Q: What does r2SCAN meta-GGA give for Cr13V2 (space group P-1)?
A: The volume per atom is 12.9 Å^3/atom.

Q: What does r2SCAN meta-GGA give for Na2Cr2SnSe6 (space group C2/m)?
A: The volume per atom is 23.5 Å^3/atom.

Q: What does r2SCAN meta-GGA give for Ga3ZnIr4Sr2 (space group P-4m2)?
A: The volume per atom is 18.9 Å^3/atom.

Task: estimate the r2SCAN meta-GGA result for GaNpU (space group P-1).
Answer: volume per atom 19.9 Å^3/atom